Q: What does DFT (r2SCAN) give for W-for-Ni substitution at the Σ5 (310)[001] symmetric tilt grain boundary in NiAl of CsCl type (1 solute atom per 0.78 nm²) (remark: not checked against measurements; the host has moments that may be an artifact)?
A: The FS segregation energy of the solute from a substitutional site in bulk NiAl, minimum-energy site on either fracture surface (negative = bound) is -0.74 eV.